Calculated properties

- TiSi<sub>2</sub>O<sub>6</sub> in non-crystalline form, one N2 molecule, at rest in the lowest-energy site of one cell, centered 3.01 Å from the nearest atom of the pristine glass, shortest contact N–O 2.95 Å: r2SCAN+rVV10 (remark: a learned potential made the glass) Bader charge of the molecule -0.01 e, bond length in the molecule 1.113 Å, largest displacement of an atom of the glass 0.07 Å, strain energy of the glass 0.01 eV
- organosilicate glass (SiCOH) with one methyl group to each Si (modelled as Si22C22O33H66), one Cl2 molecule, at one cell's lowest site, centred 2.2 Å from the nearest atom of the undisturbed glass, closest contact Cl to O 2.58 Å, at rest: r2SCAN+rVV10 (remark: the glass is a bond-switching model; for the intact gas, which may also react with the glass) Bader charge of the molecule -0.06 e, bond length in the molecule 2.004 Å, largest displacement of an atom of the glass 1.81 Å, strain energy of the glass 0.15 eV
- GeS<sub>2</sub> in non-crystalline form, one CO2 molecule, at rest in the lowest-energy site of one cell, centered 3.14 Å from the nearest atom of the pristine glass, shortest contact O–S 3.13 Å: r2SCAN+rVV10 (remark: a learned potential made the glass) Bader charge of the molecule -0.03 e, longest bond length in the molecule 1.171 Å, largest displacement of an atom of the glass 0.05 Å, strain energy of the glass 0.01 eV
- Ga<sub>2</sub>O<sub>3</sub> in non-crystalline form, one triplet O2 molecule, at one cell's bottleneck, in a ring of 6 Ga and 6 O atoms, centred 1.56 Å from the nearest atom of the undisturbed glass, closest contact O to O 2.32 Å, at the transition state: r2SCAN+rVV10 (remark: a learned potential made the glass; bonds of the glass change; the search can miss sites where the gas takes an electron or reacts) Bader charge of the molecule -0.18 e, share of the free molecule's spin that stays on it 0.91, bond length in the molecule 1.243 Å, largest displacement of an atom of the glass 1.08 Å, strain energy of the glass 1.79 eV
- silicon-rich hydrogenated amorphous silicon nitride (SiN:H) with 13% H (modelled as Si52N56H16), one HF molecule, at one cell's lowest site, centred 1.1 Å from the nearest atom of the undisturbed glass, closest contact H to N 1.57 Å, at rest: r2SCAN+rVV10 (remark: the glass is a bond-switching model; for the intact gas, which may also react with the glass) Bader charge of the molecule -0.10 e, bond length in the molecule 0.999 Å, largest displacement of an atom of the glass 2.06 Å, strain energy of the glass 0.19 eV
- amorphous LaAlO3, one N2 molecule, at one cell's lowest site, centred 2.43 Å from the nearest atom of the undisturbed glass, closest contact N to O 2.57 Å, at rest: r2SCAN+rVV10 (remark: a learned potential made the glass; bonds of the glass change) Bader charge of the molecule -0.15 e, bond length in the molecule 1.118 Å, largest displacement of an atom of the glass 0.92 Å, strain energy of the glass 0.43 eV, strain energy that stays once the gas is removed 0.04 eV
- As<sub>2</sub>Se<sub>3</sub> in non-crystalline form, one NO molecule, at rest in the lowest-energy site of one cell, centered 2.76 Å from the nearest atom of the pristine glass, shortest contact N–Se 2.90 Å: r2SCAN+rVV10 (remark: a learned potential made the glass; the search can miss sites where the gas takes an electron or reacts) Bader charge of the molecule -0.15 e, share of the free molecule's spin that stays on it 0.91, bond length in the molecule 1.174 Å, largest displacement of an atom of the glass 0.39 Å, strain energy of the glass 0.08 eV
- MgSiO<sub>3</sub> in non-crystalline form, one triplet O2 molecule, at one cell's bottleneck, in a ring of 4 Mg, 2 Si and 6 O atoms, centred 1.98 Å from the nearest atom of the undisturbed glass, closest contact O to Mg 2.11 Å, at the transition state: r2SCAN+rVV10 (remark: a learned potential made the glass; bonds of the glass change; the search can miss sites where the gas takes an electron or reacts; counted from a lower form of the glass; the gas is partly an ion, which semilocal DFT favours) Bader charge of the molecule -0.34 e, share of the free molecule's spin that stays on it 0.84, bond length in the molecule 1.256 Å, largest displacement of an atom of the glass 0.98 Å, strain energy of the glass 1.31 eV